Computed values

- Pt1 S2 Sn1 Te2 (space group Cm), substitutional Br on the Te site (site 3 of 3), 1/8 substitution: GGA-PBEsol lattice constant a 13.04 Å, lattice constant b 7.637 Å, lattice constant c 7.736 Å, mean distance from the doped site to its 3 nearest neighbours 2.851 Å, change in volume per atom -0.546 %
- In1 Pd2 Sr2 (space group P1̄), substitutional Sn on the In site, 1/6 substitution: r²SCAN substitution energy -0.32 eV